Computed values

## Bi2Fr2O5 (P1)
r2SCAN shifted to the HSE06 gap results
static refractive index n(0): 1.95
ε_∞: 3.80
index of refraction at 589 nm: 2.04
Δn(λ → ∞): 0.111
birefringence at 589 nm: 0.159
Abbe number (ν_d): 12

## ordered Rb1.5K0.5MoO4 (P-3m1)
r2SCAN shifted to the HSE06 gap results
static refractive index n(0): 1.73
ε_∞: 3.00
index of refraction at 589 nm: 1.76
Δn(λ → ∞): 0.035
birefringence at 589 nm: 0.038
Abbe number (ν_d): 36

## Sr2SeO5 (I4mm)
r2SCAN shifted to the HSE06 gap results
static refractive index n(0): 1.78
ε_∞: 3.16
index of refraction at 589 nm: 1.80
Δn(λ → ∞): 0.075
birefringence at 589 nm: 0.084
Abbe number (ν_d): 44

## PtNaCsF6 (P312)
r2SCAN shifted to the HSE06 gap results
static refractive index n(0): 1.48
ε_∞: 2.19
index of refraction at 589 nm: 1.49
Δn(λ → ∞): 0.004
birefringence at 589 nm: 0.004
Abbe number (ν_d): 53

## CeNaRbO3 (P21/m)
r2SCAN shifted to the HSE06 gap results
static refractive index n(0): 1.81
ε_∞: 3.27
index of refraction at 589 nm: 1.85
Δn(λ → ∞): 0.136
birefringence at 589 nm: 0.155
Abbe number (ν_d): 25

## Ca3Tl2Br8 (C2/m)
r2SCAN+rVV10 shifted to the HSE06 gap results
static refractive index n(0): 1.83
ε_∞: 3.37
index of refraction at 589 nm: 1.88
Δn(λ → ∞): 0.031
birefringence at 589 nm: 0.036
Abbe number (ν_d): 25

## C22H24Cl2Cu2F2N4O12 (P-1)
r2SCAN+rVV10 shifted to the HSE06 gap results
static refractive index n(0): 1.80
ε_∞: 3.23
index of refraction at 589 nm: 1.86
Δn(λ → ∞): 0.385
birefringence at 589 nm: 0.456
Abbe number (ν_d): 13

## MoGdN3 (C2/c)
r2SCAN shifted to the HSE06 gap results
static refractive index n(0): 2.72
ε_∞: 7.41
index of refraction at 589 nm: 2.93
Δn(λ → ∞): 0.198
birefringence at 589 nm: 0.229
Abbe number (ν_d): 9.7

## ordered Rb0.5Li0.5NO3 (C2/c)
r2SCAN shifted to the HSE06 gap results
static refractive index n(0): 1.55
ε_∞: 2.39
index of refraction at 589 nm: 1.56
Δn(λ → ∞): 0.260
birefringence at 589 nm: 0.277
Abbe number (ν_d): 43

## AgFr5Sb2 (R-3m)
r2SCAN+rVV10 shifted to the HSE06 gap results
static refractive index n(0): 2.76
ε_∞: 7.63
index of refraction at 589 nm: 3.71
Δn(λ → ∞): 0.218
birefringence at 589 nm: 0.917
energy at which direct absorption first reaches 1 per micrometre: 1.56 eV

## CoLa2RbO5 (P4/mbm)
r2SCAN+U shifted to the HSE06 gap results
static refractive index n(0): 2.12
ε_∞: 4.50
index of refraction at 589 nm: 2.21
Δn(λ → ∞): 0.090
birefringence at 589 nm: 0.135
Abbe number (ν_d): 15

## HfPbLi2F8 (I-4)
r2SCAN shifted to the HSE06 gap results
static refractive index n(0): 1.61
ε_∞: 2.58
index of refraction at 589 nm: 1.62
Δn(λ → ∞): 0.012
birefringence at 589 nm: 0.012
Abbe number (ν_d): 57